Calculated properties

| crystal | space group | system | functional | remark | E_vac − E_VBM [eV] |
|---|---|---|---|---|---|
| rocksalt CaPo | - | (100) slab | r2SCAN+rVV10 | - | 4.67 |
| BiIrSe | P213 | (210) surface | r2SCAN | - | 4.66 |
| MgPb2O5 | Cmcm | (110) slab | r2SCAN | - | 6.91 |
| ullmannite-type IrSbSe | - | (100) slab | r2SCAN | - | 5.08 |
| AlBi3O6 | Cmc2_1 | (110) slab | r2SCAN | - | 5.56 |
| ZnNa6O4 | P6_3mc | (10-10) slab | r2SCAN | - | 2.69 |
| Ta2Sr2O7 | Cmcm | (010) slab | r2SCAN | - | 6.74 |
| BiSbTe3 | P2/m | (001) slab | r2SCAN+rVV10 | - | 5.38 |
| AlIn3N4 | Cm | (010) slab | r2SCAN+rVV10 | - | 5.55 |
| ScRbO2 | R-3m | (10-14) slab | r2SCAN | - | 3.66 |
| LiCaSb | Pnma | (210) surface | r2SCAN | - | 4.30 |
| BeCd3S4 | I-42m | (102) slab | r2SCAN+rVV10 | - | 6.41 |
| Si2H2S3 | P-42_1c | (101) slab | r2SCAN+rVV10 | - | 6.56 |
| CdSrO2 | Pnma | (102) slab | r2SCAN | - | 4.16 |
| LaWN3 | R3c | (11-20) surface | r2SCAN | - | 5.40 |
| β-TaON | P21/c | (11-1) surface | PBEsol | - | 6.36 |
| ReMo2In18O36 | P-3 | (0001) slab | r2SCAN | - | 5.23 |
| NbO(AsO4) | P4/n | (001) surface | r2SCAN | - | 9.30 |
| ZrSi2O6 | C2/c | (110) surface | r2SCAN | - | 7.16 |
| KSO2Br | Pmmn | (100) slab | r2SCAN+rVV10 | - | 6.26 |
| Al2MgTe4 | R-3m | (0001) slab | r2SCAN+rVV10 | - | 4.66 |
| NbS2ICl | P-1 | (001) surface | r2SCAN+rVV10 | - | 5.75 |
| SiAs4Te8 | F-43m | (100) slab | r2SCAN+rVV10 | - | 4.92 |
| Mg2SrN2 | P-3m1 | (10-11) slab | r2SCAN | - | 3.00 |
| InZnAgTe3 | C222_1 | (130) slab | r2SCAN+rVV10 | - | 5.33 |
| In2MgS4 | Fd-3m | (100) slab | r2SCAN+rVV10 | - | 6.14 |
| NbNaN2 | R-3m | (10-14) slab | r2SCAN | - | 4.15 |
| InK3Sb2 | Ibam | (010) slab | r2SCAN+rVV10 | - | 2.85 |
| orthorhombic Sm(CO3)(OH) | P2_12_12_1 | (001) slab | r2SCAN | 4f levels left out | 6.19 |
| BeGd2CaO5 | Pna2_1 | (210) slab | r2SCAN | - | 5.36 |
| ZrSnO4 | Cmmm | (100) surface | r2SCAN | - | 7.67 |
| 6H-perovskite Ru2NiBa3O9 | - | (10-10) slab | r2SCAN | - | 3.85 |